Calculated properties

Task: estimate the r2SCAN result for AlInCu₂Se₄ (space group I4̄2m).
Answer: electron mass (in the ab plane) 0.11 m_e and electron mass (along c) 0.12 m_e